DFT results

Compound  System  Theory  Remark  q_Bader(Ga) [e]  Overall QTAIM (Bader) charge of the ligands [e]  Outward displacement of the Ga atom [Å]  Shortest gallium–surface bond length [Å]  Number of surface bonds retained by the Ga atom
GaF₃(011̄2) with a single extra GaF₃ formula unit  added Ga atom (originally bonded to 6 F) carrying 3 Cl (the surface has 3 F fewer), 2.01 nm² cell  r²SCAN+rVV10  -  1.86  -1.58  0.35  1.90  2
fluorinated β-Ga2O3(010), with 11.6 F per nm²  top Ga atom (originally bonded to 3 F and 2 O) carrying 2 CH3COO (the surface has 2 F fewer), 1.37 nm² cell  r²SCAN+rVV10  a state may be metastable; the surface is metastable, as it has a lower form  2.11  -1.23  0.19  1.88  4